Calculated properties

the reaction MoO(Cp)* → Mo(Cp)* + O* on Mo(110) was studied in harmonic transition-state theory on rev-vdW-DF2 (remark: this method missed its lab check on barriers; the barrier may be too low, as DFT didn't follow the whole path), where its log10 of the forward rate constant in s⁻¹ (200 °C) equals 7.0, its log10 of the forward rate constant in s⁻¹ (300 °C) equals 7.9, its log10 of the forward rate constant in s⁻¹ (400 °C) equals 8.6 and its log10 of the backward rate constant in s⁻¹ (300 °C, per site at unit coverages) equals 6.8.

Within harmonic transition-state theory on optB88-vdW//rev-vdW-DF2, the elementary step CH3NH2* + * → CH2NH2* + H* on Ru(10-11) (remark: the same calculation in rev-vdW-DF2 missed its lab check on barriers) is found to have a log10 of the forward rate constant in s⁻¹ (200 °C) of 6.4, a log10 of the forward rate constant in s⁻¹ (300 °C) of 7.4, a log10 of the forward rate constant in s⁻¹ (400 °C) of 8.1, a log10 of the backward rate constant in s⁻¹ (300 °C, per site at unit coverages) of 5.1 and a log10 of the reaction probability per collision from the gas (300 °C) of 0.0.

Within harmonic transition-state theory on optB88-vdW//rev-vdW-DF2, the reaction cyclo[CCCH2CH2CHCHCHCH2]* + O* → cyclo[CCCH2CH2CCHCHCH2]* + OH* on Rh(211) (remark: the same calculation in rev-vdW-DF2 missed its lab check on barriers) is found to have a log10 of the forward rate constant in s⁻¹ (200 °C, per site at unit coverages) of -4.7, a log10 of the forward rate constant in s⁻¹ (300 °C, per site at unit coverages) of -1.7, a log10 of the forward rate constant in s⁻¹ (400 °C, per site at unit coverages) of 0.4 and a log10 of the backward rate constant in s⁻¹ (300 °C, per site at unit coverages) of 0.0.